Simulation summary

formula & space group & system & method & remark & indium-115 isotropic HFC constant [MHz] & ¹¹⁵In anisotropic HF coupling A_aniso (A∥ = A_iso + 2A_aniso) [MHz] \\
\hline
InGaZnO4 & P2/m & Li on Zn's site next to N on O's site, Ga and Zn ordered in rows, charge +1, spin 1/2, on the O site with 2 Ga and 2 Zn at a mean 2.03 Å, about C1 symmetry, nucleus: In with 6 O at 2.09 to 2.28 Å, 3.02 Å from the atom with the most spin & r2SCAN on HSE06 geometries & this charge is never the stable one; the isotropic part lacks core polarization & -40.0 & 0.75 \\